Computed values

Calculations on MnRuSnTi (F-43m) with PBEsol yield a lowest zone-centre optic mode frequency (negative when imaginary) of 212.4 cm⁻¹.

With vdW-DF2, we obtain for an Ag(Mn) center (5-fold site) in Mn3N2 (I4/mmm) (site fraction 1/24) a density of states N(E) averaged over approximately EF ± 0.4 eV of 0.672 states/eV per atom, a spin polarisation of the electronic states near the Fermi level of 5.12 %, a net spin magnetic moment per cell of 3.013 μB and a highest spin moment of any atom of 2.709 μB.

With mBEEF, we obtain for a Ge(Mg) center in MgO3Si perovskite (site fraction 1/8) (remark: doubtful: it includes the strain energy of another functional's geometry) a substitution energy of 6.18 eV.

With r²SCAN, we obtain for AsGa4PSb2 (Pmm2) an a-axis length of 4.134 angstrom, a b-axis length of 8.271 angstrom and a unit-cell edge length c of 5.845 angstrom.

Calculations on the (010) surface of CsZnAs (C2/m) (8.3 Å film) with HSE06 yield a CBM depth below vacuum of 1.37 eV.

Calculations on Cu4Ge2S4SeTe3Zn2 (P1) with r²SCAN yield an energy relative to the composition-weighted average of Cu2ZnGeS2Te2 and Cu2ZnGeS2Se2 in their C2 forms of 6.762 meV/atom.

With HSE06, we obtain for an AsBa2SbZn(010) slab (P2_1/m) (d_slab = 11.5 Å) a surface energy σ of 0.63 J m⁻².

With r²SCAN, we obtain for a BiScSe(110) slab (P4/nmm) (d_slab = 5.4 Å) a mean NN distance of 2.770 angstrom, a film thickness (nucleus to nucleus) of 3.078 angstrom and a shortest interatomic distance of 2.637 angstrom.

With PBEsol, we obtain for Au8Ag3In2 (Cmmm) a lowest zone-centre optic mode frequency (negative when imaginary) of 41.03 cm⁻¹.

With r²SCAN+SOC, we obtain for a Sb(P) center in As2Ga4NP (Pmm2) (site fraction 1/4) a density of states N(E) averaged over approximately EF ± 0.4 eV of 0.029 states/eV per atom.

Calculations on Al2C3Nb2Ti3 (R-3m) with v2-sregTM yield a density of states N(E) averaged over approximately EF ± 0.4 eV of 0.354 states/eV per atom.

With r²SCAN, we obtain for a Sn(As) center (8-fold site) in Ag4As3SbSr2 (C222) (site fraction 1/9) a density of states N(E) averaged over approximately EF ± 0.4 eV of 0.253 states/eV per atom.

With r²SCAN+SOC, we obtain for Bi substituting for Ge (9-fold site) in ScNi6Ge4 (P-6m2) (1 in 12) (remark: doubtful: it includes the strain energy of another functional's geometry) a substitution energy of 2.55 eV.

Calculations on FeAlGe (P42/mmc) with HSE12 yield a bulk elastic modulus of 165 GPa.

Calculations on an Au3CoNi2Sn6(100) slab (C2/m) (d_slab = 12.7 Å) with r²SCAN yield a density of states N(E) averaged over approximately EF ± 0.2 eV of 0.573 states/eV per atom.

With r²SCAN, we obtain for a neutral Va(Rh) center (site 3 of 3) in IrMo2Rh5 (Amm2) (32-atom supercell, elemental reference states) an energy of formation of 2.37 eV.

With PET-MAD-S 1.6 (machine-learned potential), we obtain for Al substituting for Si (site 5 of 5) in Sn5Ge2Si5 (P3m1) (1 in 15) a substitution energy of -0.30 eV.

Calculations on GeSiSn2 (P6_3mc) with PBEsol yield a density of states N(E) averaged over approximately EF ± 0.4 eV of 0.243 states/eV per atom.

Calculations on a PbFCl-type ClOTb(100) slab (d_slab = 3.9 Å) with N12-SX yield a highest spin moment of any atom of 5.885 μB.

Calculations on a Pd4RuSc5(110) slab (P4/mmm) (d_slab = 9.1 Å) with BEEF-vdW yield a work function of 3.90 eV.

With HSE06, we obtain for the (110) surface of Mn2FePtNi2 (P4mm) (5.8 Å film) a calculated electronic band gap of 0.00 eV.

Calculations on a Ge(Si) center in NiPtSi (P4/nmm) (site fraction 1/8) with r²SCAN+SOC yield a substitution energy of 0.88 eV.

Calculations on the (001) surface of LiCaSb (Pnma) (12.3 Å film) with WC yield an ionisation energy of 2.38 eV.

With SevenNet-l3i5 (machine-learned potential), we obtain for Co5MoPtTa (Amm2) an E_form of -0.24 eV per atom.

Calculations on a Hf3P4Ti(11-20) slab (P3m1) (d_slab = 5.4 Å) with HSE06 (remark: doubtful: it includes the strain energy of another functional's geometry) yield a surface energy σ of 1.81 J m⁻².

With BEEF-vdW, we obtain for a neutral Y(Nb) center in C3Nb2Y2 (P-1) (supercell size: 35 atoms) a density of states N(E) averaged over approximately EF ± 0.4 eV of 0.462 states/eV per atom.

Calculations on a neutral Va(Br) center (site 2 of 3) in Br4GaNa (Pnma) (supercell size: 24 atoms) with HSE06 yield a calculated largest energy gap near the Fermi level of 1.730 eV, a calculated energy gap between occupied and unoccupied states of 1.668 eV, a net spin magnetic moment per cell of 1 μB and a highest spin moment of any atom of 0.277 μB.

With r²SCAN+SOC, we obtain for a Si(Bi) center in BiCoLa3 (R-3m) (site fraction 1/7) (remark: doubtful: it includes the strain energy of another functional's geometry) a substitution energy of 1.40 eV.

Calculations on BrI5PbTh (Cc) with r²SCAN yield an E_form of -1.40 eV per atom.

With HSEsol, we obtain for As3Ba4La4Sb (Amm2) a volume per atom of 33.7 Å^3/atom.

Calculations on a thin film exposing the (101) face of Hf3PdRu2 (approx. thickness: 12 Å, orientation: {310} (parent cubic basis), substitution: Co for outermost Ru) with PBEsol yield a work function of 3.96 eV.

With PET-MAD-S 1.6 (machine-learned potential), we obtain for La4P2SeSi (P-1) an E_form of -1.66 eV per atom.